When the reaction Se-Se + HBr → Se-Br + H-Se of one molecule with one Se-Se bond in amorphous phase of GeSe2 (at one 2.41 Å bond picked for a low transition state, with the attacked Se bonded to 1 Ge and 1 Se, and the leaving Se to 1 Ge and 1 Se at an angle of 86° to the bond, with the molecule beside it, before it reacts) is calculated with r²SCAN+rVV10 (remark: a learned potential made the glass), the Bader charge of the attacked Se is -0.22 e, the Bader charge of the leaving Se is -0.33 e, the Bader charge of the molecule's Br is -0.28 e and the Bader charge of the transferred H is 0.18 e.